Simulation summary

With r2SCAN+D3(BJ)-ATM, we obtain for Nb4Ag3 (P6/mmm) (on the lattice of Nb4Cu3) a DOS near E_F (about ±0.2 eV) of 0.813 states/eV per atom. With r2SCAN, we obtain for NbAl6 (C2/m) (-1.6% uniaxial strain along [001]) a DOS near E_F (about ±0.2 eV) of 0.467 states/eV per atom, an energy relative to the unstrained structure of 2.445 meV atom⁻¹ and a uniaxial stress (tension positive) of -2.779 GPa. Calculations on thallium(I) hexafluoroantimonate (No. 166) (input structure in space group R-3m) with HSE06+BSE yield a lowest direct exciton binding energy of 2.789 eV, an energy of the lowest optically active exciton of 4.045 eV and an index of refraction at 589 nm (excitons included) of 1.713. With r2SCAN, we obtain for RbKCdO2 (No. 107) a CBM effective mass of 0.71 m_e. With PBEsol, we obtain for Mg2GdPt9 (R-3m) (on the lattice of Mg2GdNi9) (remark: doubtful) a magnetic moment per atom of 0.58 μ_B/atom. With optB88-vdW, we obtain for molybdenum(IV) oxide (No. 205) (+3.6% shear, axes [001] and [110]) a magnetic moment per atom of 0.59 μ_B/atom. With r2SCAN, we obtain for Ca4Ti3O10 (I4/mmm) a hole eff. mass (directional harmonic avg.) of 1.296 m_e. With HISS, we obtain for ordered Sr0.5Ca0.5Pt3Al2 (No. 191) (remark: doubtful) a DOS near E_F (about ±0.4 eV) of 0.196 states/eV per atom. Calculations on diindium trioxide (No. 60) (+1.2% shear, axes [001] and [010]) with LDA yield a CBM effective mass of 0.14 m_e. When unstrained In2O3 (cubic, Ia-3) is measured, the electron mass is 0.3 m_e. Calculations on C10H12N2 (No. 2) with PET-OMat-S+D3(BJ) (machine-learned potential) (remark: doubtful: it relaxed to a cell whose proportions differ from the given one's by over 8%; without LO-TO splitting) yield a maximum zone-center phonon frequency (no LO-TO splitting) of 3201 cm⁻¹. With r2SCAN+rVV10, we obtain for TiTaFeIr (No. 216) a formation energy per atom of -0.49 eV atom⁻¹. Calculations on LiHfRhSn (No. 216) with RPA@r2SCAN (remark: doubtful: it includes the strain energy of another functional's geometry) yield a formation energy per atom of -0.78 eV atom⁻¹. With r2SCAN-L, we obtain for NbSnS2Se2 (C2/m) (remark: doubtful: it includes the strain energy of another functional's geometry) a formation energy per atom of -0.69 eV atom⁻¹. With HSE06, we obtain for Ni5Al4Ge (No. 123) (remark: without LO-TO splitting) a maximum zone-center phonon frequency (no LO-TO splitting) of 363 cm⁻¹. Calculations on Co3Ge2S2 (No. 166) with PET-OMat-S (machine-learned potential) (remark: without LO-TO splitting) yield a maximum zone-center phonon frequency (no LO-TO splitting) of 440 cm⁻¹. Calculations on Fe3Ga (No. 223) with PBEsol+DMFT yield a calculated bandgap energy of 0.00 eV.